DFT results

[DFT-r2SCAN] Co-Rh-Pt compound CoRh6Pt2 (C2/m): electrons per atom (filled shells, Co 3d) = 7.5, band centre from the Fermi level (filled shells, Co 3d) = -2.98 eV, electrons per atom (filled shells, Rh 4d) = 8.2, band centre from the Fermi level (filled shells, Rh 4d) = -2.96 eV, electrons per atom (filled shells, Pt 5d) = 8.9, band centre from the Fermi level (filled shells, Pt 5d) = -3.87 eV
[r2SCAN+rVV10] CsAl3S5 (P21/c): energy above hull = 0.0 meV/atom, cohesive energy = 4.46 eV/atom, density = 2.67 g/cm³